| Compound | Space group | Functional | Result |
|---|---|---|---|
| tetragonal GdNi2B2C | I4/mmm, No. 139 | r2SCAN meta-GGA | site-projected magnetic moment of Gd 6.93 Bohr magnetons; site-projected magnetic moment of Ni 0.12 Bohr magnetons; site-projected magnetic moment of C -0.03 Bohr magnetons |
| trigonal RbTlRhF6 | P312, No. 149 | r2SCAN meta-GGA | convex hull distance ΔE_hull 65 meV/atom; atomization energy per atom 3.64 eV/atom; crystallographic density Dx 4.68 g/cm³; formation enthalpy with spin-orbit coupling -2.119 eV/atom |
| tetragonal PrMn2Si2 | I4/mmm, No. 139 | r2SCAN meta-GGA | formation energy per atom -0.61 eV/atom |
| orthorhombic AcIBr2 | Cmcm, No. 63 | r2SCAN+rVV10 shifted to the HSE06 gap | absorption threshold for vertical transitions at α = 1 μm⁻¹ 4.71 eV; computed absorption onset relative to the band gap 0.91 eV; absorption threshold for vertical transitions at α = 10 μm⁻¹ 5.19 eV; α at 589 nm (direct transitions only) 0.00 per μm; ideal PCE at 0.5 μm absorber thickness (direct transitions only) 0.0 % |